Calculated properties

An atomically thin sheet of TiZr₂S₄Se₂ [#8] (2 ML) was studied in rVV10, where its CBM depth below vacuum equals 5.5 eV.
An atomically thin sheet of Ga₃In₃S₂Te₄ [#8] (2 ML) was studied in LDA, where its CBM depth below vacuum equals 4.2 eV.
Within HSE06, the (11-20) surface of ZnInAsSe [R3m] (12.5 Å film) is found to have a CBM depth below vacuum of 3.9 eV.
Within HSE06, the (100) face of Ruddlesden-Popper SnBa₂O₄ [#139] (10.4 Å thick film) is found to have a CBM depth below vacuum of 1.5 eV.